DFT results

Sr2TiRuO6 (I4/m), at 20 GPa
functional: r²SCAN
remark: without LO-TO splitting
highest-frequency Γ mode without LO–TO splitting: 915 1/cm

NbTaSi2C4 (P3m1), ε_[11-20] = -0.8%, uniaxial
functional: r²SCAN+SOC
electronic DOS in a window of about ±0.2 eV centered on the Fermi energy: 0.352 states/eV per atom
E_strain: 0.865 meV/atom
σ (uniaxial, tension positive): -2.800 GPa

ScAgS2 (P-3m1)
functional: BEEF-vdW
electron effective mass m*: 0.66 m_0

MgZnO2 (I41/amd)
functional: PBEsol
frequency of the lowest Γ-point optical mode (negative values denote imaginary frequencies): 157.1 1/cm

NaBi2TaO6 (R3), +3% biaxial strain in the (10-10) plane, other dimensions held
functional: r²SCAN
remark: without LO-TO splitting
highest-frequency Γ mode without LO–TO splitting: 718 1/cm

L12 Pt3Ag (Pm-3m), ε_[110] = -1%, uniaxial
functional: optB88-vdW
remark: without LO-TO splitting
highest-frequency Γ mode without LO–TO splitting: 198 1/cm

Zn2Ge (Fm-3m)
functional: HSE06
frequency of the lowest Γ-point optical mode (negative values denote imaginary frequencies): 131.6 1/cm

Cd3Ga3Bi3SeS2 (Cm)
functional: r²SCAN+rVV10+SOC
formation energy: -0.4 eV atom⁻¹

SrAu2Al2 (I4/mmm)
functional: r²SCAN
unit-cell edge length a: 4.348 Å
lattice constant c: 11.37 Å
theoretical density: 8.273 g/cc
average nearest-neighbor distance: 2.747 Å

KRb3Br4F4 (Amm2)
functional: r²SCAN
theoretical density: 3.668 g/cc
average nearest-neighbor distance: 2.527 Å
unit-cell edge length a: 5.652 Å
lattice parameter b: 5.652 Å
lattice constant c: 19.59 Å
average Br nearest-neighbor distance: 2.377 Å

FeNi4Ge3 (P4/mmm)
functional: PET-OMat-S (machine-learned potential)
cell volume per atom: 13 A^3/atom

BaSrCa2P2O (I4mm), -0.5% uniaxial strain along [001]
functional: HSE06
calculated energy band gap: 1.5 eV